Simulation summary

[r2SCAN+U] SrLaNiRuO6 [Pc]: E_form = -2.4 eV per atom
[MPB, on r2SCAN+rVV10 with the gap of HSE06] K2NaInAs2 [Ibam]: minimum wavelength for anomalous GVD in a waveguide = 1106 nm
[r2SCAN+rVV10] Ga4SbSe3 [I4/mmm]: bulk modulus B_0 = 69 GPa
[r2SCAN+rVV10] half-Heusler LiZnAs [F-43m]: κ_L along the highest-κ direction at 300 K (r2SCAN, BTE) = 7.30 W/mK